Simulation summary

Calculations on Mg5ScS6 (C2/m) with r²SCAN yield a free-carrier plasma frequency of 0.47 eV, a v_F,rms of 1.31 ×10⁵ m/s, a ρλ of 322 ×10⁻¹⁶ Ω m², a lowest Drude plasma frequency of 0.44 eV, a largest principal plasma frequency of 0.52 eV and a resistivity × MFP along the best axis of 265 ×10⁻¹⁶ Ω m². Calculations on Mg3Sn(CO3)4 (R32) with r2SCAN shifted to the HSE06 gap yield a refractive index extrapolated to infinite wavelength of 1.77, a high-frequency dielectric constant of 3.14, a refractive index at 589 nm of 1.80, a long-wavelength birefringence of 0.199, a Δn(589 nm) of 0.215 and a V_d of 35. Calculations on NbIr8 (I4/mmm) with r²SCAN (remark: metallic, and in good metals electrons carry most of the heat) yield a bulk modulus divided by modulus of rigidity of 1.63, a longitudinal acoustic velocity of 5.58 km s⁻¹, a shear sound velocity of 3.24 km s⁻¹, an average sound speed v_avg of 3.59 km s⁻¹, a Debye temperature θ_D of 438 K and a minimum lattice thermal conductivity κ_min of 1.1 W/m-K. With r²SCAN, we obtain for LaScMgSn2 (I-4m2) an optical reflectivity R at 450 nm of 39 %, an optical reflectivity R at 550 nm of 46 %, an optical reflectivity R at 633 nm of 48 % and an optical reflectivity R at 650 nm of 48 %. Calculations on Ag5SbO4 (C2/m) with HSE06 yield a calculated band-gap energy (incl. SOC) of 0.00 eV. With r²SCAN, we obtain for Cu6Zn2Al (C2/m) an electronic density of states at the Fermi level N(E_F) of 0.26 per eV per atom. With r²SCAN, we obtain for Hf3Rh4Al (P4/mmm) a d_NN(Hf–Rh) of 2.77 Å and a d_NN(Rh–Al) of 2.77 Å. Calculations on HoGa3 (P6_3/mmc) with r²SCAN (remark: metallic, and in good metals electrons carry most of the heat) yield a bulk modulus divided by modulus of rigidity of 1.46, a longitudinal acoustic velocity of 4.26 km s⁻¹, a shear sound velocity of 2.55 km s⁻¹, an average sound speed v_avg of 2.82 km s⁻¹, a Debye temperature θ_D of 316 K and a minimum lattice thermal conductivity κ_min of 0.74 W/m-K. With r2SCAN+rVV10 shifted to the HSE06 gap, we obtain for LiTlSrCl4 (P2_1/m) a lowest photon energy with direct absorption coefficient α_dir ≥ 1 μm⁻¹ of 5.66 eV, a calculated blueshift of the absorption onset from the bandgap of 0.22 eV, a lowest photon energy with direct absorption coefficient α_dir ≥ 10 μm⁻¹ of 5.85 eV, a direct optical absorption coefficient α at λ = 589 nm of 0.00 per μm and a theoretical maximum power conversion efficiency of a 0.5 μm thick solar cell from direct absorption of 0.0 %. With r2SCAN+rVV10, we obtain for Sr4ZnGa (P4/mmm) a bare conduction-electron plasma energy E_p of 3.04 eV, a minimum unscreened plasma energy over polarizations of 2.07 eV, a lowest plasmon energy ħω_pl of 9.38 eV, a localised surface plasmon Q factor (−ε_1/ε_2) for 633 nm light of 1.0, a total solar absorptance of an opaque surface of 36 % and a fraction of daylight transmitted by a 10-nm-thick film of 51 %. With r²SCAN, we obtain for NiRuGe (Cm) an optical reflectivity R at 450 nm of 52 %, an optical reflectivity R at 550 nm of 57 %, an optical reflectivity R at 633 nm of 59 % and an optical reflectivity R at 650 nm of 59 %. With r²SCAN, we obtain for TmCoGe (Pnma) a d_NN(Co–Ge) of 2.43 Å and a d_NN(Tm–Co) of 2.81 Å.